Computed values

r2SCAN meta-GGA gives Ba2CrOsO6 (P-6m2) a mean atomic volume of 13.4 Å3/atom.
r2SCAN meta-GGA gives Ce2CdSb4 (P-4m2) a mean atomic volume of 29.7 Å3/atom.
HSE06 hybrid DFT gives CrBO3 (R-3c) a maximum local moment m_max of 2.49 μ_B, a μ0M of 0.00 T and a magnetic energy difference ΔE = E_other − EFM (lowest-energy other order) of -2 meV per magnetic atom.
r2SCAN+rVV10 gives GeF4 (I-43m) a net magnetization of 0.00 μB/atom.